Simulation summary

We ran transition-state theory with Eckart tunneling on PW6B95-D3(BJ)//ωB97X-D3(BJ) on the gas-phase protolysis W(NH2)3Br2 + NH3 → W(NH2)4Br + HBr (remark: the same calculation in ωB97M-V missed its lab check on rates; strong spin-orbit coupling is left out) and found that its log₁₀ of the second-order rate constant (cm³ molecule⁻¹ s⁻¹) in the infinite-pressure limit at 100 °C is -19.9, its log₁₀ of the second-order rate constant (cm³ molecule⁻¹ s⁻¹) in the infinite-pressure limit at 200 °C is -18.4, its log₁₀ of the second-order rate constant (cm³ molecule⁻¹ s⁻¹) in the infinite-pressure limit at 300 °C is -17.4 and its log₁₀ of the second-order rate constant (cm³ molecule⁻¹ s⁻¹) in the infinite-pressure limit at 400 °C is -16.7.
We ran RPBE//rev-vdW-DF2 on the reaction Hf(N(CH3)2)(Cp)* → Hf(Cp)* + N(CH3)2* on Hf/N-terminated HfN(100) (remark: this method puts whole depositions too far uphill) and found that its reaction energy with each species adsorbed separately is 0.46 eV.
We ran GGA-PBEsol on an isolated Ir adatom on Pt(111) under 3% biaxial tensile strain (remark: not checked against measurements; functionals disagree on its spin) and found that its ΔE_hop, easy direction is 0.668 eV and its activation barrier for atomic exchange between the adatom and the surface layer is 0.692 eV.
We ran DD-PBE0 on HSE06 geometries on Au replacing Mg in magnesium oxide (Fm-3m) (charge 0, spin 1/2, about D4h symmetry) and found that its net spin magnetization summed over all Au sites is 0.56 electrons, its net spin magnetization summed over all Mg sites is 0.00 electrons and its net spin magnetization summed over all O sites is 0.43 electrons.
We ran r2SCAN (VASP) on Ga on Al's site at the intrinsic stacking fault on (111) in AlN (F-43m) (charge 0) and found that its relaxation volume at a bulk-like site far from the fault plane is 2.1 Å3.
We ran r2SCAN meta-GGA on wurtzite GaN with Mg on 4.17% of the cation sites and Ta on 2.08% of the cation sites (stress-free, one quasi-random Ga45Mg2TaN48 cell, uniform polarization reversal through the layered hexagonal structure) (remark: the same calculation in r2SCAN+rVV10 missed its lab check; real films switch at far lower fields) and found that its Ec (intrinsic, max. path slope, forward) is 36.4 MV/cm and its ideal coercive field from the steepest point of the switching energy profile, backward is 36.5 MV/cm.
When the etch step *GaBr2 + Br2(g) → *GaBr2-Br + Br (on 1 P), where Br is shared with Ga (Br2 splitting its Br-Br bond; once the site has reacted with 2 Br2) on unpassivated GaP(110) surface (1.25 nm² surface cell) is calculated with RPBE//r2SCAN+rVV10 (remark: not checked against measurements), the adsorption energy E_ads before reaction (negative = exothermic) is 0.05 eV and the E(product) − E(separated reactants) is -1.76 eV.
When atomic F adsorbed on Al/Cu-terminated η2-CuAl(001) (axes b < c < a) is calculated with rev-vdW-DF2 (remark: this method missed its lab check), the Ead (negative = bound) is -5.81 eV and the formation energy relative to HF(g) and H2(g) is -1.92 eV.